Simulation summary

When trigonal LiInS₂ in P3m1 is calculated with r2SCAN, the magnetic moment per atom is 0.00 μB per atom.

When Pr17Dy6SbO36 in P1 is calculated with r2SCAN (remark: 4f moments left out), the magnetic moment per atom is 0.00 μB per atom.

We ran r2SCAN+D4 on rhombohedral Bi₄TeSe₂ in R-3m and found that its magnetic moment per atom is 0.00 μB per atom.

We ran PBEsol on orthorhombic LaPt₅Ge₃ in Cmcm and found that its magnetic moment per atom is 0.00 μB per atom.

We ran r2SCAN+rVV10 on cuspidine-type La₄Ga₂O₉ and found that its magnetic moment per atom is 0.00 μB per atom.

We ran r2SCAN on cubic Zr₆₃Cu in Im-3m (remark: the magnetic order is undecided) and found that its magnetic moment per atom is 0.02 μB per atom.

When monoclinic Zn₂Sn₂Sb₃P in C2 is calculated with HSE06, the magnetic moment per atom is 0.00 μB per atom.

When hexagonal Ti₃₅Ta in P-6m2 is calculated with r2SCAN, the magnetic moment per atom is 0.00 μB per atom.

When orthorhombic FeSiB in Pnnm is calculated with r2SCAN, the magnetic moment per atom is 0.00 μB per atom.

We ran r2SCAN on orthorhombic Al₁₀Ge₂O₁₉ in Cmc2₁ and found that its magnetic moment per atom is 0.00 μB per atom.

When rock salt TiN in Fm-3m is calculated with LDA, the magnetic moment per atom is 0.00 μB per atom.

When GdCu4Hg in F-43m is calculated with r2SCAN, the magnetic moment per atom is 0.00 μB per atom.